r2SCAN predicts that CoAuSn (I4/mmm) (at a pressure of 12 GPa) has a calculated Eg of 0.0 eV.
r2SCAN gives PbLa2O4 (Fd-3m) an electron effective mass m* of 1.13 m_e.
As measured, LuCl3 (C2/m) has a density of 4 g/cm³. r2SCAN+D3(BJ) gives lutetium chloride (P6_3/m) a ρ of 4.834 g/cc, an average nearest-neighbor distance ⟨dNN⟩ of 2.654 Å, a lattice parameter along the a axis of 7.802 Å, a cell length c of 3.666 Å and an average Cl-site bond length (2 nearest neighbors) of 2.654 Å.
r2SCAN predicts that RuMo4Ni (P3m1) (at a pressure of 7.5 GPa) has a lattice parameter along the a axis of 2.700 Å, a cell length c of 13.58 Å, a ρ of 10.53 g/cc, an average nearest-neighbor distance ⟨dNN⟩ of 2.659 Å, a shortest Mo–neighbor distance in the first coordination shell of 2.610 Å and a largest Mo–ligand distance in the first coordination shell of 2.909 Å.
PET-OMat-S (machine-learned potential) predicts that Hf3Ni (I4/mmm) has an elastic tensor component C11 of 77.65 GPa, an elastic tensor component C12 of 136.4 GPa, an elastic tensor component C13 of 96.03 GPa, an elastic tensor component C33 of 132.7 GPa and an elastic tensor component C44 of 16.13 GPa.
PBEsol+DMFT predicts that Mn3Fe2Pd (P3m1) (remark: not the ground state) has a calculated Eg of 0.0 eV.
MS-PBEl gives Hf6RuRh (I4/mmm) a formation energy of -0.4 eV atom⁻¹.
PET-MAD-S 1.6 (machine-learned potential) predicts that K2ScAlF4Cl4 (I4/mmm) has an elastic tensor component C44 of 14.35 GPa, a Poisson's ratio (Voigt–Reuss–Hill average) of 0.289, a vL (polycrystal) of 5.812 km/s, a polycrystalline shear wave velocity of 3.164 km/s and a Debye temperature from elastic constants of 385.4 K.
HSE06 gives Y9Al3SO2 (P-3m1) a DOS within ~0.4 eV of EF of 0.541 states/eV per atom.
PBEsol gives EuCoRh4P2 (Immm) a DOS within ~0.2 eV of EF of 1.208 states/eV per atom, a DOS spin polarization near EF of 51.40 % and a maximum local spin moment of 6.588 μ_B.
r2SCAN predicts that PdPt2Sb2 (R-3m) (uniaxially strained by -1% along [11-20]) has a DOS within ~0.2 eV of EF of 0.356 states/eV per atom, a strain-induced change in total energy of 0.387 meV per atom and a σ_uniaxial (tensile > 0) of -0.659 GPa.
PBEsol predicts that RbVCl6 (C2/m) has an electron effective mass m* of 1.86 m_e.
r2SCAN gives Y2NiAl4Ge2 (I4/mmm) ((110) biaxial strain, ε∥ = -3.6%, ε⊥ = 0) a calculated Eg of 0.0 eV.
r2SCAN predicts that CdPbCu4O6 (Pmm2) has a ρ of 7.177 g/cc, an average nearest-neighbor distance ⟨dNN⟩ of 1.960 Å, a lattice parameter along the a axis of 3.977 Å, a length of lattice vector b of 10.47 Å, a cell length c of 3.721 Å and an average Pb-site bond length (6 nearest neighbors) of 2.597 Å.
SevenNet-0 (machine-learned potential) predicts that Mg2Zn3Se3Te2 (R3m) has an incompressibility of 46 GPa.
r2SCAN predicts that InGaSSe (Pmn21) (+1% biaxial strain in the (001) plane) has a largest S–ligand distance in the first coordination shell of 2.544 Å and a strain along the (001) plane normal of -0.280 %.